First-principles data

monoclinic SrYScTe4 (P2/m) by r2SCAN+rVV10 => root-mean-square displacement of scandium atoms along a at 298 K 0.097 Å, rms vibrational amplitude of Sc in the b direction at 298 K 0.100 Å, √⟨u_c²⟩ of Sc at 298 K 0.108 Å, root-mean-square displacement of tellurium atoms along a at 298 K 0.100 Å, rms vibrational amplitude of Te in the b direction at 298 K 0.101 Å, √⟨u_c²⟩ of Te at 298 K 0.106 Å
trigonal Cs3NaCr2O8 (P-3m1) by DFT-r2SCAN => mean Cs on-site force constant 42 N/m, mean Na on-site force constant 29 N/m, mean Cr on-site force constant 1005 N/m, mean O on-site force constant 250 N/m